Computed values

| formula | system | method | remark | result |
|---|---|---|---|---|
| TiN(111), with a full layer of NH in the places of the next N | reaction N-H* + MoOCl4 → N-MoOCl3* + HCl, 0.93 nm² cell | RPBE//r2SCAN+rVV10 | r2SCAN+rVV10 missed its lab check on barriers; its electronic state is in doubt; the path was followed in a higher electronic state; the saddle may be that of another motion | energy of the transition state with respect to the separated reactants 0.61 eV |
| bare Ru(0001) | reaction Ru(tmm)(CO)3 → Ru(tmm)(CO)2* + CO* (Ru(tmm)(CO)3 = tricarbonyl(trimethylenemethane)ruthenium) at a full inhibitor layer of (3-aminopropyl)triethoxysilane (bound by APTES → SiC9H22NO3* + ½ H2; 1.3 per nm²), less one molecule per cell,, 1.57 nm² cell | optB88-vdW//r2SCAN+rVV10 | not checked against measurements; from a constrained structure, not a true saddle | energy of the transition state with respect to the separated reactants -3.30 eV; increase in TS energy caused by the inhibitor, relative to the uninhibited surface, each at its best site -0.15 eV |
| amorphous HfO2 with 6.7 OH per nm² | reaction O-H* + HfCl4 → O-HfCl3* + HCl at a full inhibitor layer of methanethiol (bound by MeSH + OH* → CH3S* + H2O; 3.3 per nm²), less one molecule per cell,, 1.19 nm² cell | ωB97M-V//r2SCAN+rVV10 | not checked against measurements; from a constrained structure, not a true saddle; one patch of a glass that a learned potential made | energy of the transition state with respect to the separated reactants -0.69 eV; increase in TS energy caused by the inhibitor, relative to the uninhibited surface, each at its best site 0.92 eV |
| Cu (100), bare | reaction Ru(EtCp)2 → C14H17Ru* + H* (by C-H scission; Ru(EtCp)2 = bis(ethylcyclopentadienyl)ruthenium), lateral cell area: 1.01 nm² | RPBE//r2SCAN+rVV10 | r2SCAN+rVV10 missed its lab check on barriers | energy of the transition state with respect to the separated reactants 2.23 eV |
| W (110), bare | reaction Hf(NMe2)4 → C8H23HfN4* + H* (by C-H scission; Hf(NMe2)4 = tetrakis(dimethylamido)hafnium) at a full inhibitor layer of (dimethylamino)dimethyl(octyl)silane (bound by SiMe2(nOct)(NMe2) → SiC11H26N* + CH3*; 1.3 per nm²), lateral cell area: 1.48 nm² | optB88-vdW//r2SCAN+rVV10 | not checked against measurements | energy of the transition state with respect to the separated reactants 0.07 eV; increase in TS energy caused by the inhibitor, relative to the uninhibited surface, each at its best site 3.00 eV |
| amorphous SiO2 with 4.1 OH per nm² | reaction O-[C10H23Si]* + Ru(EtCp)2 → O-Ru(EtCp)* + [C10H23Si]EtCp (Ru(EtCp)2 = bis(ethylcyclopentadienyl)ruthenium) at a full inhibitor layer of (dimethylamino)dimethyl(octyl)silane (bound by SiMe2(nOct)(NMe2) + H* → SiC10H23* + C2H7N; 2.8 per nm²), less one molecule per cell,, 1.45 nm² cell | HSE06-D3(BJ)//r2SCAN+rVV10 | not checked against measurements; from a constrained structure, not a true saddle; one patch of a glass that a learned potential made; the reference layer relaxed to a lower form; the slab has a lower form | energy of the transition state with respect to the separated reactants 4.93 eV; reaction barrier from the adsorbed state 5.82 eV |